Computed values

formula & symmetry & system & theory & remark & result \\
\hline
ordered Hf$_{0.5}$Zr$_{0.5}$O$_{2}$ & Pc & hydrogen at an interstitial site (H$_{i}$), polar orthorhombic phase, Hf and Zr in alternate (001) planes, charge 0, spin 1/2, about C1 symmetry, nucleus: Zr with 7 O at 2.10 to 2.29 Å and 1 H at 2.56 Å, with the most spin & HSE06 & not checked against measurements; this charge is never the stable one & ⁹¹Zr quadrupole coupling constant C$_{Q}$ 29.4 MHz; η 0.18 \\
monoclinic ZrO2 & P21/c & Cl on O's site, charge +2, spin 1/2, on the O site with 3 Zr at a mean 2.09 Å, about C1 symmetry, nucleus: Zr with 7 O at 2.06 to 2.30 Å and 1 Cl at 2.95 Å, 2.19 Å from the atom with the most spin & HSE06 & this charge is never the stable one & ⁹¹Zr quadrupole coupling constant C$_{Q}$ -32.9 MHz; η 0.42; Voronoi atomic spin population ρ -0.010 electrons; local s-channel spin population (PAW-sphere projection) -0.002 electrons; p-orbital spin population in the atom's PAW sphere -0.001 electrons; d-orbital spin population in the atom's PAW sphere -0.007 electrons \\